First-principles data

At the PBE level, a Ge-I(001) slab (slab thickness 10.0 Å, H-passivated) shows an electron affinity χ of 3.62 eV. At the PBE level, an InScN2(11-20) slab in P3m1 (5.3 Å thin film) shows an electron affinity χ of 3.50 eV. At the TPSS level, a TiSi3C4(11-20) slab in P3m1 (7.8 Å thin film) shows an electron affinity χ of 3.76 eV. At the r2SCAN+rVV10 level, a two-dimensional crystal of HfZr3S2Se4Te2 shows an electron affinity χ of 4.99 eV. Experimentally, PbS (Fm-3m) has an electron affinity of 4.6 eV (300 K). At the PBE level, a (110)-oriented surface of galena (PbS) in Fm-3m (8.5 Å thin film) shows an electron affinity χ of 3.27 eV. At the PBE level, an As-for-Se substitution in a sheet of Ga2SeS (1 of 8 replaced) shows an electron affinity χ of 5.54 eV. According to r2SCAN, a two-dimensional crystal of HfSSe in P2_1/m (1L) has an electron affinity χ of 5.01 eV. According to LDA, a two-dimensional crystal of InGaS2 in R3m (2-layer) (remark: doubtful) has an electron affinity χ of 4.37 eV. According to r2SCAN, a Sc2Se3(010) slab in Pnma (5.7 Å thin film) has an electron affinity χ of 4.58 eV. When BN (cubic, F-43m) is measured, the electron affinity is -0.3 eV. At the rev-vdW-DF2 level, a two-dimensional crystal of BN in P-6m2 (2-layer) (remark: doubtful: differences from other cells or methods may come from unequal k-meshes, smearings or other settings) shows an electron affinity χ of 1.71 eV. According to HSE06, a two-dimensional crystal of Zn2PI (remark: doubtful) has an electron affinity χ of 2.51 eV. At the LDA level, an Al2PAs(11-20) slab in R3m (3.9 Å thin film) shows an electron affinity χ of 4.01 eV. According to LAK, a two-dimensional crystal of BiSb3Se3Te3 in Cm (1L) (remark: doubtful) has an electron affinity χ of 3.90 eV. According to PBEsol, a zinc-blende SiSn(110) slab (slab thickness 12.7 Å, H-passivated) has an electron affinity χ of 3.56 eV. At the PBE+D3 level, a hexagonal GeO2(0001) slab (5.7 Å thin film) shows an electron affinity χ of 6.25 eV. At the PBE level, a SrPbF4(11-20) slab in R-3m (8.4 Å thin film) shows an electron affinity χ of 1.44 eV. According to PBEsol, a film, in (100) orientation, of Al2O3 (approximately 12 Å thick, with In on the outermost Al sites) has an electron affinity χ of 3.46 eV. At the LAK level, a neutral Sn-on-S antisite defect (next to 2 Hf and 1 Sn) in a sheet of Hf2SnS6 (cell size N_atoms = 27) (remark: doubtful: the k-points may have missed a band edge, or a crossing of bands) shows an electron affinity χ of 5.31 eV. According to HSE06@PBE, an InGaPAs(11-20) slab in R3m (4.1 Å thin film) has an electron affinity χ of 3.34 eV. According to r2SCAN+D3(BJ), a two-dimensional crystal of Ga6TeSe5 in Cm (2-layer) (remark: doubtful) has an electron affinity χ of 3.59 eV. In experiments on ZrO2 (phase not stated), the electron affinity is 2.07 eV. According to optB86b-vdW, the (010) surface of monoclinic ZrO2 in P21/c (10.4 Å film) has an electron affinity χ of 2.00 eV. According to PBE, a film, in (110) orientation, of AlP (film thickness ~10 Å) has an electron affinity χ of 4.73 eV. According to PBE+D3, a Ga5P2As3(11-20) slab in R3m (6.0 Å thin film) has an electron affinity χ of 4.63 eV. According to PBEsol, the (001) surface of LiInO2 in I41/amd (4.6 Å film) has an electron affinity χ of 4.66 eV.